DFT results

- WSiGe (space group Pmmn): DFT-PBE electronic DOS in a window of about ±0.4 eV centered on the Fermi energy 0.218 states/eV per atom
- WN (space group P3m1), O substituting for N (O_N), biaxial ε_∥ = +1.2% on (0001), doping level 1/18: DFT-PBE electronic DOS in a window of about ±0.4 eV centered on the Fermi energy 0.468 states/eV per atom